[PBEsol] Ta at the Σ7 (111) twist grain boundary in fcc Cu, 0.86 solute atoms per nm² (remark: the same calculation in r2SCAN missed its lab check): segregation energy at the most stable site, relative to the most stable site in bulk Cu (negative = bound) = -0.32 eV
[r2SCAN] Mg diffusion along the Cu(111)/Ru(0001) coincidence interface, commensurate 13:12 supercell, rotated 16.1°, with Ru strained -2.7%/-2.7% (remark: this method missed its lab check; an idealized interface): E_seg relative to the most stable bulk Cu site (negative = bound) = -0.22 eV
[RPBE] B diffusion along the Cu(111)/Si-terminated 3C-SiC(111) coincidence interface, 13:9 coincidence cell, rotation angle 13.9°, SiC strained by -1.4% and -1.4% (remark: the same calculation in r2SCAN missed its lab check; an idealized interface): E_seg relative to the most stable bulk Cu site (negative = bound) = -0.87 eV
[rev-vdW-DF2] C diffusion along the coincidence interface of Cu(111) with two sheets of 2H-MoS2, 19:12 coincidence cell, rotation angle 6.6°, MoS₂ strained by -0.2% and -0.2% (remark: the same calculation in r2SCAN missed its lab check; an idealized interface): E_seg relative to the most stable bulk Cu site (negative = bound) = -0.21 eV